First-principles data

Compound, Space group, Case, Theory, Debye temperature from elastic constants [K]
LaPdCuZn, R3m, -, DFT (PBEsol), 244.8
LiNaAl2Se4, I-42m, at the lattice parameters of LiAgAl2Se4, r2SCAN meta-GGA, 208.6
VPt3, Pmmn, -, SevenNet-0 (machine-learned potential), 251.5
Al4SnSb2Se, I-42m, at the lattice parameters of Ga4SnSb2Se, DFT (PBEsol), 280.0
Sc5Pb4, C2/m, -, DFT (PBEsol), 235.1
Nb6AgAu3, Amm2, -, DFT (PBEsol), 304.2
Zr6MoCu, Pmmm, -, DFT (PBEsol), 298.1
Pd2CuSn, P4/mmm, -, rev-vdW-DF2, 275.3
MgCd, R-3m, -, MACE-MPA-0 (machine-learned potential), 173.9
Cs4CdAs2, R-3m, -, r2SCAN meta-GGA, 105.4
gallium orthoniobate, Cmmm, -, HSE06 hybrid DFT, 646.6
HfNb4, C2/m, at the lattice parameters of TiNb4, r2SCAN meta-GGA, 258.6